Calculated properties

* monoclinic Ba$_2$MgAl$_2$As$_4$ (space group C2/m): r2SCAN and r2SCAN+rVV10 highest LO frequency of the IR-active modes 402 cm^-1
* orthorhombic CaAlO(BO$_3$) (space group Ccc2): r2SCAN highest LO frequency of the IR-active modes 1389 cm^-1
* BaSrW2O8 (space group I-4m2): r2SCAN highest LO frequency of the IR-active modes 919 cm^-1
* monoclinic AgBi(CO$_3$)$_2$ (space group C2/c): r2SCAN highest LO frequency of the IR-active modes 1626 cm^-1
* monoclinic SnO(SO$_4$) (space group C2/c): r2SCAN highest LO frequency of the IR-active modes 1235 cm^-1
* SrLaAuTe2Se (space group Cmcm): r2SCAN and r2SCAN+rVV10 highest LO frequency of the IR-active modes 176 cm^-1
* LaWBO6 (space group P21): r2SCAN highest LO frequency of the IR-active modes 1466 cm^-1
* monoclinic Sr$_2$CoRuO$_6$ (space group C2/m): r2SCAN+U and HSE06 highest LO frequency of the IR-active modes 814 cm^-1
* rhombohedral BaPt(BO$_3$)$_2$ (space group R$\bar{3}$): r2SCAN highest LO frequency of the IR-active modes 1335 cm^-1
* Ca₂CoO₆W (space group P2₁/c): r2SCAN+U and HSE06 highest LO frequency of the IR-active modes 764 cm^-1
* HfS3 (space group P21/m): r2SCAN and r2SCAN+rVV10 highest LO frequency of the IR-active modes 531 cm^-1
* CdAlSbS (space group R3m): r2SCAN and r2SCAN+rVV10 highest LO frequency of the IR-active modes 447 cm^-1
* orthorhombic SrCaPb (space group Pnma): r2SCAN highest LO frequency of the IR-active modes 176 cm^-1
* 3R-ZrCl$_2$: r2SCAN and r2SCAN+rVV10 highest LO frequency of the IR-active modes 351 cm^-1
* rhombohedral CsAuF$_6$ (space group R$\bar{3}$): r2SCAN highest LO frequency of the IR-active modes 654 cm^-1
* molysite (FeCl$_3$) (space group R$\bar{3}$): r2SCAN+U+rVV10 and HSE06 highest LO frequency of the IR-active modes 346 cm^-1
* monoclinic BaLa$_2$(Te$_3$O$_8$)(TeO$_3$)$_2$ (space group C2/c): r2SCAN highest LO frequency of the IR-active modes 815 cm^-1
* trigonal AgAsF$_6$ (space group P$\bar{3}$1c): r2SCAN highest LO frequency of the IR-active modes 729 cm^-1
* triclinic Ca$_2$AgCuF$_8$ (space group P$\bar{1}$): r2SCAN and HSE06 highest LO frequency of the IR-active modes 550 cm^-1
* monoclinic InAl$_7$N$_8$ (space group Cm): r2SCAN highest LO frequency of the IR-active modes 882 cm^-1
* cubic HoHO (space group F$\bar{4}$3m): r2SCAN highest LO frequency of the IR-active modes 1231 cm^-1
* tetragonal Ba$_2$Fe$_2$OSe$_2$F$_2$ (space group I4/mmm): r2SCAN and HSE06 highest LO frequency of the IR-active modes 423 cm^-1
* monoclinic Ca$_2$GaSbO$_6$ (space group P2$_1$/c): r2SCAN highest LO frequency of the IR-active modes 744 cm^-1
* double perovskite Ca$_2$AlTaO$_6$: r2SCAN highest LO frequency of the IR-active modes 793 cm^-1